r²SCAN on HSE06 geometries run on zircon (ZrSiO4), F_O-v_O, charge -2, spin 1/2, about Cs symmetry, nucleus: Zr with 6 O at 2.11 to 2.33 Å and 1 F at 2.26 Å, 3.38 Å from the atom with the most spin (remark: hardly checked against measurements for such a metal; much of the isotropic part may be the PAW potential's error; the isotropic part is numerically unsure by about 3 MHz; the orbital term is left out, and may be large; the isotropic part lacks core polarization; in a test radical the isotropic part was over 25% off the all-electron value) finished: ⁹¹Zr isotropic hyperfine coupling constant = 13.9 MHz
PBEsol at r²SCAN's lattice run on C-type Y2O3, Ca_Y-H_i, charge 0, C1 symmetry, local vibrational mode: the 3rd highest of 3, a bend or wag of H across its bond to O finished: harmonic vibrational wavenumber = 773 cm-1
r²SCAN on r²SCAN+rVV10 geometries run on isolated slab with 6 metal-atom layers built from bulk ferroelectric Pca21 ZrO2 in the (001) orientation, polarization along the c axis, 1×2 cell, 2 added OH⁻ ions on the positive face and 2 added H⁺ ions on the negative face, 1 Ce_Zr in the 53 Å² cell, dopants in the middle layers (remark: not checked against measurements) finished: solution energy per cerium atom from fluorite CeO2, releasing monoclinic ZrO2 = 0.378 eV per Ce
DFT-PBEsol run on anatase-phase TiO2/GeO2 superlattice with (001) interfaces, 1/1 cation monolayers per period, unstressed, I-4m2 phase, axes as in the undistorted anatase cell, a ≤ b (remark: the same calculation in r2SCAN+rVV10 missed its lab check) finished: soft-mode fraction of the ionic dielectric constant along a = 0.53, relative weight of the soft mode in the phonon part of the permittivity (E ∥ b) = 0.53
DFT (LDA) run on perovskite-type CaTiO3 in which strontium replaces 4 of the calcium atoms and hafnium replaces 4 of the titanium atoms in 8 formula units, single stress-free SQS cell, P1, axes apc ≤ bpc ≤ cpc (remark: not checked against measurements; the perovskite cell's tilts and polarity may come from its cation order) finished: maximum deviation from 90° of the angles between lattice vectors = 0.1 deg
r²SCAN+rVV10 run on otherwise H-terminated Si(110), band of the rock of CH3 bonded to Ga (the 2nd highest in wavenumber of 3 such; 2 modes per cell) at the reacting site after the step Ga(CH3)3(g) → Ga(CH3)2* + CH3* (at two bonded surface atoms (bare Si and bare Si)), computational cell 1.3 nm² in area (remark: the product may have lower forms) finished: intensity-weighted band centre (harmonic) = 693 cm-1, vibrational wavenumber in the harmonic approximation with hydrogen exchanged for deuterium = 535 cm-1
r²SCAN on r²SCAN+rVV10 geometries run on ZrO2(-111) (monoclinic, hydroxylated, bridging OH at 4.5 nm⁻²), C atom (bonded to 3 H and Si; one of 3 alike) of intact adsorbed SiMe3(OMe), areal coverage of 0.75 per square nanometer (remark: a bond of the surface opens) finished: C Bader charge (ground state) = -0.70 e, Bader charge on core-ionised C, counting the hole's positive charge = -1.40 e, Bader electrons gained by the adsorbate upon core-hole creation (overestimates the charge transfer) = 0.08, range (max − min) of C 1s shifts over like atoms in the initial-state approximation = 0.36 eV
DFT-r2SCAN run on ZrSi2 in #63, C49 structure with c < a < b, stretched along [100], all other stresses fully relaxed finished: relative change in volume ΔV/V0 under 1% tensile strain = 0.4 %, relative change in volume ΔV/V0 under 2.5% tensile strain = 1.1 %, relative change in volume ΔV/V0 under 5% tensile strain = 2.3 %, relative change in volume ΔV/V0 under 7.5% tensile strain = 3.5 %
DD-PBE0 on HSE06 geometries run on ZnO, Ag_Zn-F_O, charge +1, spin 1/2, about Cs symmetry, nucleus: Zn with 4 O at 1.96 to 1.99 Å, 3.25 Å from the atom with the most spin, mean of 2 alike (remark: the isotropic part lacks core polarization) finished: ⁶⁷Zn Fermi contact parameter a = -4.99 MHz, axial hyperfine parameter b(⁶⁷Zn) (where A∥ = a + 2b) = -0.43 MHz
r²SCAN-D4/SMD//B3LYP-D4 run on reaction of HCl with NbO(OH)2–ONbO(OH)2 (model compound for Nb2O5) that cleaves the Nb–O linkage in aqueous solution, explicit solvation by 3 extra waters, 1 molar etchant in preassociated form, bond from metal to entering group formed first (remark: this method missed its lab check; the change with temperature is unreliable; the metal has fewer neighbors than in many solids, so may react far more easily than its film; the metal may hold too few waters; ωB97M-V's barriers on metals are below measured ones; forms with a further bridge, which can be much lower, were left out) finished: common logarithm of the transition-state theory (TST) rate per bond per second with 1 molar pre-associated etchant at 80 °C = 7.6
HSE06 ΔSCF run on HfO2/SiO2 on Si(001), O atom (bonded to 1 Si at 1.69 Å and 3 Hf at 2.31 to 2.53 Å; 4.6 Å from the defect's centre; 1.1 Å into the amorphous HfO2 from the SiO2/HfO2 interface nearest the channel's upper face) at an O vacancy (charge +2; 0.1 Å into the amorphous SiO2 from the SiO2/HfO2 interface nearest the channel's upper face) in a stack (remark: atoms' shifts narrowly missed their lab check; one small model of the interface; includes a wider rearrangement of the stack; a final state kept from drawing electrons into an empty level) finished: O 1s core-level shift relative to the same atom in the defect-free structure = 1.67 eV
RPBE on r²SCAN geometries run on Ti in #194, vacancy-assisted Ni migration, on the Ti sublattice, in a pair with one Ti vacancy (remark: the same calculation in r2SCAN missed its lab check on differences between solutes; a lower path may be missing) finished: diffusion activation energy at the equilibrium vacancy concentration = 2.71 eV, activation energy of diffusion at a fixed vacancy concentration = 0.63 eV
r²SCAN+rVV10 run on Au_3 cluster on monolayer MoTe2, lowest in energy among the heaped or upright isomers finished: minimum Au–Au distance within the cluster = 2.54 Å, distance to the nearest surface Te atom = 2.58 Å, cluster charge by Bader (QTAIM) partitioning = -0.39 e, ms of the cluster (Hirshfeld, net) = 0.5 μ_B, cluster adhesion energy referenced to the unrelaxed gas-phase cluster in its supported shape (positive means bound) = 2.71 eV
DD-PBE0 run on (O2)_i in low-density a-InGaZnO4 (ρ = 4.75 g cm⁻³), sites beside voids, averaged (remark: a learned potential made the glass; not checked against measurements, and a related check on crystals missed) finished: E_CBM - E(0/2-) = 0.83 eV, E_CBM - E(0/-) = 1.11 eV, E_CBM - E(-/2-) = 0.54 eV
r²SCAN on r²SCAN+rVV10 geometries run on α-cristobalite SiO2(101) slab with single (Q3) silanols at a coverage of 4.9 nm⁻², Mn atom (in HMnO; bonded to O, and to 2 O of the surface) of the adsorbed product of the step O-Mn(EtCp)* + H2O → O-Mn(OH)* + EtCpH (earlier: Mn(EtCp)2 binds at O-H and loses EtCp as EtCpH), areal coverage of 0.61 per square nanometer (remark: the product may have lower forms; less sure, as electrons probably drifted into a level that the hole pulls down) finished: Bader charge on core-ionised Mn, counting the hole's positive charge = 1.71 e, site-resolved Mn spin moment after core-hole creation = 3.81 μ_B, Bader electrons gained by the adsorbate upon core-hole creation (overestimates the charge transfer) = 0.54
rev-vdW-DF2 run on surface reaction Al(CH3)3I* → Al(CH3)2I* + CH3* on θ-phase CuAl2(101) (Al/Cu termination) (remark: this method missed its lab check) finished: transition-state energy relative to the adsorbed reactant = 0.70 eV
r²SCAN on HSE06 geometries run on C in Fd-3m, Fe on C's site, charge +1, spin 1/2, about D2d symmetry, nucleus: C with 4 C at 1.51 to 1.55 Å, 2.56 Å from the atom with the most spin, mean of 8 alike finished: spin-up minus spin-down electron count in the atom's Voronoi cell = 0.003 electrons
transition-state theory on RPBE run on Sn monomer on Ni(100) (remark: the same calculation in r2SCAN+rVV10 missed its lab check on barriers) finished: hopping rate per path in the easiest direction at 25 °C = 57000 s⁻¹, hopping rate per path in the easiest direction at 100 °C = 1.9e+06 s⁻¹, hopping rate per path in the easiest direction at 250 °C = 1e+08 s⁻¹, hopping rate per path in the easiest direction at 400 °C = 9.2e+08 s⁻¹
CCSD(T)//ωB97X-D3(BJ) run on gaseous TiCp(OMe), name: (cyclopentadienyl)(methoxo)titanium (remark: not checked against measurements) finished: IP_vert = 6.09 eV, adiabatic ionization potential = 5.96 eV
r²SCAN+rVV10 run on clean GaAs(110), reaction H2S(g) → SH* + H* (dissociative adsorption; SH goes to the Ga atom and H to the As atom) at two top atoms that face each other across a trough (bare Ga and bare As), 1.35 nm² cell finished: product-state bond length of the newly formed S–Ga bond = 2.27 Å, product-state bond length of the newly formed H–As bond = 1.51 Å
DFT-r2SCAN run on a-InGaZnO (In:Ga:Zn = 1:3:6), Zn atom (bonded to 5 O; 3.50 Å from the defect) at interstitial H (charge -1; as a hydroxyl; nearest metals Zn at 2.3 Å, Zn at 2.3 Å, Zn at 2.6 Å, Zn at 2.7 Å and In at 2.8 Å) (remark: such values missed their lab check; a learned potential made the glass; metals trap two of the electrons, and in HSE06 such forms are almost never as stable as charge +1; the sign means little, as η is near 1) finished: ⁶⁷Zn C_Q = 5.1 MHz, quadrupole asymmetry parameter η = 0.99
LAK ΔSCF on r²SCAN geometries run on a-InGaZnO (In:Ga:Zn = 2:1:3), O atom (neighbours Ga at 1.84 Å (which has 4 O), In at 2.11 Å (5 O), In at 2.17 Å (5 O); 2.37 Å from the defect) at an O vacancy holding one H (charge +1; as H on metal; the missing O was bonded to 1 In, 1 Ga and 2 Zn; nearest metals Zn at 1.8 Å, Zn at 1.9 Å, In at 2.2 Å, Ga at 2.3 Å and Zn at 3.4 Å) (remark: not checked against measurements; a learned potential made the glass; without the cell's charged background, about 0.2 eV higher per unit of positive charge) finished: ΔEB(O 1s) with respect to the pristine-film O average = 0.40 eV
DFT-HSE06 run on ordered In0.5Al0.5P in #115, vanadium dopant on an In site (remark: this method missed its lab check on levels) finished: luminescence band width at 300 K for capture of a hole by the defect with charge -1 = 0.26 eV
ωB97X-D3(BJ) run on transition state of the gas-phase ligand exchange Ru(CH2CHCH2)2(cod) + Si2H6 → RuH(CH2CHCH2)(cod) + CH2CHCH2SiH2SiH3, singlet path; cod: 1,5-cyclooctadiene finished: breaking Ru–C bond length = 2.39 Å, Mayer bond order of the breaking Ru–C bond = 0.39, breaking Si–H bond length = 1.80 Å, Mayer bond order of the breaking Si–H bond = 0.26, forming Ru–H bond length = 1.61 Å, BO_Mayer(Ru–H) of the forming bond = 0.56